Simulation summary

hexagonal IrRhCu6 (P-6m2, #187), under an applied pressure of 12 GPa by LDA -> theoretical band gap 0.00 eV
SnSSe (C2/m), +0.5% uniaxial strain along [010] by PET-OMAD-S+D3(BJ) (machine-learned potential) -> energy relative to the unstrained cell 0.152 meV/atom, uniaxial stress, positive in tension 0.439 GPa
trigonal ordered SnS0.5Se1.5 (P3m1, #156) by PBE+D3 -> theoretical smallest direct gap 0.918 eV
Cd2SSe (Cm), +1% biaxial strain in the (100) plane, other dimensions held by PBE0 -> theoretical smallest direct gap 2.296 eV